{"formula": "InGa5Se4S2", "sg": "Cm", "case": "sheet, 2 layers", "xc": "PBE+D3(BJ)", "remark": "doubtful", "valence band maximum below the vacuum level [eV]": 5.58}
{"formula": "boron phosphide", "case": "thin film exposing the (110) face, about 8 Å thick, with arsenic in place of the outermost phosphorus", "xc": "r2SCAN meta-GGA", "valence band maximum below the vacuum level [eV]": 5.41}
{"formula": "w-boron nitride", "case": "(11-20)-oriented surface, film 8.9 angstroms in thickness", "xc": "HSE06 hybrid DFT", "valence band maximum below the vacuum level [eV]": 7.52}
{"formula": "GeSi₅", "sg": "I-4m2", "case": "(100)-oriented surface, H-passivated thin film, t = 3.9 Å", "xc": "DFT (PBEsol)", "valence band maximum below the vacuum level [eV]": 5.03}
{"formula": "PbSnO₂", "sg": "P4mm", "case": "isolated sheet, 3 ML", "xc": "HSE06@PBE", "remark": "doubtful", "valence band maximum below the vacuum level [eV]": 2.62}
{"formula": "AlBNAs", "sg": "Cm", "case": "(010) surface, 5.3 Å film", "xc": "DFT-LDA", "remark": "doubtful: the cells may differ in a second way, such as a distortion that only some of them made, so their differences needn't come from the stated change", "valence band maximum below the vacuum level [eV]": 5.43}
{"formula": "1T-tin(IV) selenide", "case": "isolated sheet, 3 ML", "xc": "HSEsol", "valence band maximum below the vacuum level [eV]": 6.48}
{"formula": "β-GaAlO₃", "case": "(001)-oriented surface, film 11.0 angstroms in thickness", "xc": "SCAN", "valence band maximum below the vacuum level [eV]": 7.09}
{"formula": "1T-HfS2", "sg": "P-3m1", "case": "sheet, 4 layers", "xc": "r2SCAN meta-GGA", "valence band maximum below the vacuum level [eV]": 6.61}
{"formula": "NaLiAsPN₄", "sg": "I-4", "case": "(100)-oriented surface, film 9.9 angstroms in thickness", "xc": "revPBE", "valence band maximum below the vacuum level [eV]": 4.20}
{"formula": "ZrGeO4", "sg": "Cmmm", "case": "(010) surface, 10.0 Å film", "xc": "DFT (PBEsol)", "valence band maximum below the vacuum level [eV]": 6.96}
{"formula": "Cd₅S₃Te₂", "sg": "I-4m2", "case": "(100)-oriented surface, film 8.8 angstroms in thickness", "xc": "PBE+D4", "valence band maximum below the vacuum level [eV]": 5.28}
{"formula": "bismuth oxytelluride", "sg": "I4/mmm", "case": "(101)-oriented surface, film 7.6 angstroms in thickness", "xc": "DFT (PBEsol)", "valence band maximum below the vacuum level [eV]": 4.15}
{"formula": "GaAlSb₂", "sg": "R3m", "case": "(11-20)-oriented surface, film 4.4 angstroms in thickness", "xc": "RPBE", "valence band maximum below the vacuum level [eV]": 4.91}
{"formula": "YSc₂Al₂N₅", "sg": "C2/m", "case": "(100)-oriented surface, film 18.4 angstroms in thickness", "xc": "DFT (PBE)", "valence band maximum below the vacuum level [eV]": 5.22}
{"formula": "Ga₄AlSb₅", "sg": "R3m", "case": "(11-20)-oriented surface, film 4.4 angstroms in thickness", "xc": "DFT (PBE)", "valence band maximum below the vacuum level [eV]": 4.88}
{"formula": "Al₃PAs₂", "sg": "I-4m2", "case": "(100)-oriented surface, film 5.9 angstroms in thickness", "xc": "r2SCAN meta-GGA", "valence band maximum below the vacuum level [eV]": 5.66}
{"formula": "GaAlAs₂", "sg": "Cm", "case": "(010)-oriented surface, film 8.0 angstroms in thickness", "xc": "DFT-LDA", "valence band maximum below the vacuum level [eV]": 5.23}
{"formula": "stishovite (silicon dioxide)", "case": "(001)-oriented surface, film 5.4 angstroms in thickness", "xc": "HSE06@PBE", "valence band maximum below the vacuum level [eV]": 9.35, "experiment": "SiO2 (amorphous): ionisation energy 9.4 eV"}
{"formula": "bismuth(III) telluride", "sg": "R-3m", "case": "isolated sheet, 1 monolayer", "xc": "PBE+D3", "valence band maximum below the vacuum level [eV]": 5.37, "experiment": "Bi2Te3 (R-3m): ionisation energy 5.3 eV (photoemission threshold)"}
{"formula": "β-gallium(II) sulfide", "case": "isolated sheet, 1 monolayer", "xc": "optB86b-vdW", "valence band maximum below the vacuum level [eV]": 6.44, "experiment": "GaS (P63/mmc): ionisation energy 6.5 eV"}
{"formula": "silver(I) selenide", "sg": "P2₁2₁2₁", "case": "(001)-oriented surface, film 7.7 angstroms in thickness", "xc": "DFT (PBE)", "valence band maximum below the vacuum level [eV]": 5.05}
{"formula": "Hf3S5Te", "case": "sheet", "xc": "PBE0@PBE", "valence band maximum below the vacuum level [eV]": 6.65}
{"formula": "aluminum nitride", "case": "(11-20)-oriented surface, film 9.3 angstroms in thickness", "xc": "LAK", "valence band maximum below the vacuum level [eV]": 6.12, "experiment": "AlN (P63mc): ionisation energy 9.5 eV (air-exposed epitaxial film, unchanged after sputter and anneal, synchrotron ARUPS)"}
{"formula": "In2TeSe", "sg": "R3m", "case": "sheet, 1 layer", "xc": "rev-vdW-DF2", "remark": "doubtful", "valence band maximum below the vacuum level [eV]": 5.42}
{"formula": "InAl₂N₃", "sg": "P3m1", "case": "(11-20)-oriented surface, film 6.5 angstroms in thickness", "xc": "DFT (PBE)", "valence band maximum below the vacuum level [eV]": 5.33}
{"formula": "TiWO₅", "sg": "Pmn2₁", "case": "(100)-oriented surface, film 9.5 angstroms in thickness", "xc": "DFT (PBE)", "valence band maximum below the vacuum level [eV]": 6.58}
{"formula": "SnSi₂Ge₃", "sg": "P3m1", "case": "(11-20)-oriented surface, H-passivated thin film, t = 6.1 Å", "xc": "DFT (PBEsol)", "valence band maximum below the vacuum level [eV]": 4.67}
{"formula": "HgZnO₂", "sg": "P3m1", "case": "(11-20)-oriented surface, film 3.4 angstroms in thickness", "xc": "DFT (PBE)", "valence band maximum below the vacuum level [eV]": 6.05}
{"formula": "MgZnSe2", "sg": "P3m1", "case": "(11-20) surface, 10.4 Å film", "xc": "PBE+D3(BJ)", "valence band maximum below the vacuum level [eV]": 5.90}
{"formula": "aluminium oxyfluoride", "sg": "Pmmn", "case": "isolated sheet, 3 ML", "xc": "r2SCAN+D4", "valence band maximum below the vacuum level [eV]": 8.39}
{"formula": "InGa₂As₂Sb", "sg": "P3m1", "case": "(11-20)-oriented surface, film 4.2 angstroms in thickness", "xc": "DFT-LDA", "valence band maximum below the vacuum level [eV]": 5.14}